## tetragonal LaMgAsO (P4/nmm)
DFT (PBEsol) results
shear modulus (VRH average): 39.89 GPa
Young's modulus (Voigt–Reuss–Hill average): 100.1 GPa
elastic constant C11: 149.7 GPa
elastic constant C12: 35.59 GPa
elastic constant C13: 41.97 GPa

## orthorhombic Zn2SeTe (Pmn21)
DFT (PBEsol) results
shear modulus (VRH average): 26.28 GPa
Young's modulus (Voigt–Reuss–Hill average): 68.27 GPa
Poisson's ratio (Voigt–Reuss–Hill average): 0.299
longitudinal acoustic velocity (polycrystalline average): 4.046 km s⁻¹
transverse elastic wave velocity in the polycrystal: 2.167 km s⁻¹

## arsenopyrite-type RuSbS
r2SCAN meta-GGA results
shear modulus (VRH average): 97.04 GPa
Young's modulus (Voigt–Reuss–Hill average): 237.6 GPa
Poisson's ratio (Voigt–Reuss–Hill average): 0.224
longitudinal acoustic velocity (polycrystalline average): 5.979 km s⁻¹
transverse elastic wave velocity in the polycrystal: 3.565 km s⁻¹

## rhombohedral Ba2SrMn2O8 (R-3m)
PET-OMat-S (machine-learned potential) results
shear modulus (VRH average): 27.93 GPa
Young's modulus (Voigt–Reuss–Hill average): 73.82 GPa
elastic constant C11: 99.79 GPa
elastic constant C12: 49.09 GPa
elastic constant C13: 48.53 GPa
elastic constant C33: 133.6 GPa

## monoclinic Ga2IBr3 (Cm)
PET-OMat-S+D3(BJ) (machine-learned potential) results
shear modulus (VRH average): 5.35 GPa
Young's modulus (Voigt–Reuss–Hill average): 13.56 GPa
frequency of the highest optical mode at Γ in the computed cell: 300.2 cm^-1
E_mix (ref. GaI2 and GaBr2, both C2/m): 6.658 meV per atom
Poisson's ratio (Voigt–Reuss–Hill average): 0.266

## orthorhombic ScZr4Al (Cmmm)
PET-MAD-S 1.6 (machine-learned potential) results
shear modulus (VRH average): 27.91 GPa
Young's modulus (Voigt–Reuss–Hill average): 74.35 GPa
Poisson's ratio (Voigt–Reuss–Hill average): 0.332
longitudinal acoustic velocity (polycrystalline average): 4.500 km s⁻¹
transverse elastic wave velocity in the polycrystal: 2.257 km s⁻¹
ΘD (elastic): 268.7 K

## orthorhombic CdMg4S2Se3 (Imm2)
PET-MAD-S 1.6 (machine-learned potential) results
shear modulus (VRH average): 18.90 GPa
Young's modulus (Voigt–Reuss–Hill average): 50.56 GPa
Poisson's ratio (Voigt–Reuss–Hill average): 0.337
longitudinal acoustic velocity (polycrystalline average): 4.790 km s⁻¹
transverse elastic wave velocity in the polycrystal: 2.374 km s⁻¹
ΘD (elastic): 270.3 K

## scheelite LuVO4
DFT (PBEsol) results
shear modulus (VRH average): 61.66 GPa
Young's modulus (Voigt–Reuss–Hill average): 164.1 GPa
elastic constant C11: 269.7 GPa
elastic constant C12: 133.2 GPa
elastic constant C13: 107.4 GPa
elastic constant C33: 231.3 GPa

## rhombohedral CsGeH3 (R3m)
PET-OMAD-S (machine-learned potential) results
shear modulus (VRH average): 6.41 GPa
Young's modulus (Voigt–Reuss–Hill average): 15.82 GPa
elastic constant C11: 17.38 GPa
elastic constant C12: 6.38 GPa
elastic constant C13: 3.18 GPa
elastic constant C33: 30.41 GPa

## rhombohedral RbYIn2Br6 (R3)
SevenNet-0 (machine-learned potential) results
shear modulus (VRH average): 2.36 GPa
Young's modulus (Voigt–Reuss–Hill average): 6.62 GPa
elastic constant C11: 18.99 GPa
elastic constant C12: 15.66 GPa
elastic constant C13: 8.39 GPa
elastic constant C33: 11.31 GPa

## tetragonal TaNbRu3Co3 (P4mm)
SevenNet-0 (machine-learned potential) results
shear modulus (VRH average): 44.20 GPa
Young's modulus (Voigt–Reuss–Hill average): 124.5 GPa
elastic constant C11: 262.7 GPa
elastic constant C12: 199.1 GPa
elastic constant C13: 209.1 GPa
elastic constant C33: 288.5 GPa

## AgTlTe (Pnma)
DFT (PBEsol) results
shear modulus (VRH average): 11.91 GPa
Young's modulus (Voigt–Reuss–Hill average): 32.88 GPa
Poisson's ratio (Voigt–Reuss–Hill average): 0.381
longitudinal acoustic velocity (polycrystalline average): 2.610 km s⁻¹
transverse elastic wave velocity in the polycrystal: 1.145 km s⁻¹

## orthorhombic Al3GaP2As2 (Pmm2)
r2SCAN meta-GGA results
shear modulus (VRH average): 49.47 GPa
Young's modulus (Voigt–Reuss–Hill average): 123.8 GPa
Poisson's ratio (Voigt–Reuss–Hill average): 0.251
empirical Vickers hardness estimate: 7.470 GPa
longitudinal acoustic velocity (polycrystalline average): 6.536 km s⁻¹

## RhClIBr (C2)
rVV10 results
shear modulus (VRH average): 10.65 GPa
Young's modulus (Voigt–Reuss–Hill average): 27.81 GPa
frequency of the highest optical mode at Γ in the computed cell: 269.7 cm^-1
E_mix (ref. RhClI2 and RhClBr2, both C2/m): 4.523 meV per atom
Poisson's ratio (Voigt–Reuss–Hill average): 0.305

## hexagonal VIrMn (P63/mmc)
SevenNet-0 (machine-learned potential) results
shear modulus (VRH average): 54.34 GPa
Young's modulus (Voigt–Reuss–Hill average): 149.7 GPa
elastic constant C11: 347.3 GPa
elastic constant C12: 206.9 GPa
elastic constant C13: 102.9 GPa
elastic constant C33: 327.4 GPa

## orthorhombic TaVNb2W2C6 (Amm2)
MACE-MPA-0 (machine-learned potential) results
shear modulus (VRH average): 162.5 GPa
Young's modulus (Voigt–Reuss–Hill average): 421.0 GPa
frequency of the highest optical mode at Γ in the computed cell: 636.7 cm^-1
Poisson's ratio (Voigt–Reuss–Hill average): 0.295
longitudinal acoustic velocity (polycrystalline average): 7.103 km s⁻¹
transverse elastic wave velocity in the polycrystal: 3.830 km s⁻¹

## β-SrCN2
r2SCAN meta-GGA results
shear modulus (VRH average): 13.10 GPa
Young's modulus (Voigt–Reuss–Hill average): 36.73 GPa
elastic constant C11: 85.92 GPa
elastic constant C12: 36.22 GPa
elastic constant C13: 48.45 GPa

## Mg2AlGa3O8 (R-3m)
MACE-MPA-0 (machine-learned potential) results
shear modulus (VRH average): 77.35 GPa
Young's modulus (Voigt–Reuss–Hill average): 200.6 GPa
elastic constant C11: 293.2 GPa
elastic constant C12: 116.8 GPa
elastic constant C13: 88.29 GPa
elastic constant C33: 305.6 GPa

## ScGeS (P4/nmm)
MACE-MPA-0 (machine-learned potential) results
shear modulus (VRH average): 56.87 GPa
Young's modulus (Voigt–Reuss–Hill average): 138.0 GPa
elastic constant C11: 178.8 GPa
elastic constant C12: 63.85 GPa
elastic constant C13: 28.41 GPa
elastic constant C33: 136.8 GPa

## rhombohedral In3Ga2As2Bi3 (R3m)
DFT (PBEsol) results
shear modulus (VRH average): 18.54 GPa
Young's modulus (Voigt–Reuss–Hill average): 48.84 GPa
elastic constant C11: 71.50 GPa
elastic constant C12: 34.27 GPa
elastic constant C13: 27.48 GPa
elastic constant C33: 78.87 GPa

## CuIrSiS4 (Imma)
DFT (PBEsol) results
shear modulus (VRH average): 65.08 GPa
Young's modulus (Voigt–Reuss–Hill average): 165.7 GPa
Poisson's ratio (Voigt–Reuss–Hill average): 0.273
longitudinal acoustic velocity (polycrystalline average): 5.896 km s⁻¹
transverse elastic wave velocity in the polycrystal: 3.293 km s⁻¹

## monoclinic Ga2AlAsTe3 (Cm)
PET-OMAD-S (machine-learned potential) results
shear modulus (VRH average): 24.06 GPa
Young's modulus (Voigt–Reuss–Hill average): 59.64 GPa
Poisson's ratio (Voigt–Reuss–Hill average): 0.239
longitudinal acoustic velocity (polycrystalline average): 3.649 km s⁻¹
transverse elastic wave velocity in the polycrystal: 2.136 km s⁻¹
ΘD (elastic): 232.0 K

## monoclinic WV3Si3Ge (Pm)
PET-OMat-S (machine-learned potential) results
shear modulus (VRH average): 71.19 GPa
Young's modulus (Voigt–Reuss–Hill average): 187.0 GPa
Poisson's ratio (Voigt–Reuss–Hill average): 0.314
longitudinal acoustic velocity (polycrystalline average): 5.975 km s⁻¹
transverse elastic wave velocity in the polycrystal: 3.114 km s⁻¹
ΘD (elastic): 430.9 K

## monoclinic InGa3P2Sb2 (C2)
MACE-MPA-0 (machine-learned potential) results
shear modulus (VRH average): 30.26 GPa
Young's modulus (Voigt–Reuss–Hill average): 77.24 GPa
Poisson's ratio (Voigt–Reuss–Hill average): 0.276
empirical Vickers hardness estimate: 4.569 GPa
longitudinal acoustic velocity (polycrystalline average): 4.427 km s⁻¹
transverse elastic wave velocity in the polycrystal: 2.461 km s⁻¹

## trigonal LaZrCo2Ge2 (P-3m1)
SevenNet-0 (machine-learned potential) results
shear modulus (VRH average): 32.16 GPa
Young's modulus (Voigt–Reuss–Hill average): 86.71 GPa
elastic constant C11: 156.0 GPa
elastic constant C12: 77.43 GPa
elastic constant C13: 74.32 GPa
elastic constant C33: 109.3 GPa

## triclinic Cu2GaAlS3Se (P1)
PET-MAD-S 1.6 (machine-learned potential) results
shear modulus (VRH average): 31.81 GPa
Young's modulus (Voigt–Reuss–Hill average): 83.67 GPa
Poisson's ratio (Voigt–Reuss–Hill average): 0.315
longitudinal acoustic velocity (polycrystalline average): 5.232 km s⁻¹
transverse elastic wave velocity in the polycrystal: 2.719 km s⁻¹
ΘD (elastic): 338.1 K

## monoclinic NaLiCdO2 (C2/m)
MACE-MPA-0 (machine-learned potential) results
shear modulus (VRH average): 25.00 GPa
Young's modulus (Voigt–Reuss–Hill average): 64.67 GPa
Poisson's ratio (Voigt–Reuss–Hill average): 0.293
longitudinal acoustic velocity (polycrystalline average): 4.514 km s⁻¹
transverse elastic wave velocity in the polycrystal: 2.442 km s⁻¹
ΘD (elastic): 338.2 K

## wurtzite AlAs (P63mc)
DFT (PBEsol) results
shear modulus (VRH average): 37.98 GPa
Young's modulus (Voigt–Reuss–Hill average): 96.96 GPa
energy difference ΔE with respect to the zincblende phase: 4.69 meV per atom
Poisson's ratio (Voigt–Reuss–Hill average): 0.277
empirical Vickers hardness estimate: 5.735 GPa
expt.: AlAs (F-43m): shear modulus 42.4 GPa, Young's modulus 116 GPa, Poisson's ratio 0.27, microindentation hardness 4.8 GPa

## AgCaScF6 (P3)
r2SCAN meta-GGA results
shear modulus (VRH average): 41.06 GPa
Young's modulus (Voigt–Reuss–Hill average): 109.2 GPa
elastic constant C11: 150.3 GPa
elastic constant C12: 76.76 GPa
elastic constant C13: 87.17 GPa

## tetragonal Mg5InAl (P4/mmm)
SevenNet-0 (machine-learned potential) results
shear modulus (VRH average): 9.22 GPa
Young's modulus (Voigt–Reuss–Hill average): 25.49 GPa
elastic constant C11: 46.60 GPa
elastic constant C12: 29.31 GPa
elastic constant C13: 32.25 GPa
elastic constant C33: 42.68 GPa

## hexagonal Zr2PtPdSi2 (P-6m2)
PET-OMAD-S (machine-learned potential) results
shear modulus (VRH average): 50.57 GPa
Young's modulus (Voigt–Reuss–Hill average): 135.9 GPa
elastic constant C11: 292.3 GPa
elastic constant C12: 149.3 GPa
elastic constant C13: 137.9 GPa
elastic constant C33: 121.7 GPa

## hexagonal ScNb2B6 (P6/mmm)
PET-OMat-S (machine-learned potential) results
shear modulus (VRH average): 222.0 GPa
Young's modulus (Voigt–Reuss–Hill average): 507.9 GPa
elastic constant C11: 562.9 GPa
elastic constant C12: 45.78 GPa
elastic constant C13: 134.3 GPa
elastic constant C33: 391.4 GPa